DFT results

## amorphous-phase InGaZnO₄, Zn atom (with a share of the trapped electrons; neighbours O at 1.97, 2.04 and 2.12 Å; nearest metal Ga at 2.42 Å; 1.68 Å from the defect) at an O vacancy (charge 0; the missing O was bonded to 1 In, 1 Ga and 1 Zn; nearest metals Zn at 1.7 Å, Ga at 1.7 Å, In at 2.5 Å, Ga at 2.6 Å and In at 2.9 Å)
r2SCAN results
remark: not checked against measurements; a learned potential made the glass; includes a lasting rearrangement of the glass; with the core hole its sign may differ
Zn 1s BE shift (initial state only) vs. mean Zn BE of the defect-free film: 0.41 eV
Zn 1s BE shift (initial state only, same atom, defective minus pristine): 0.29 eV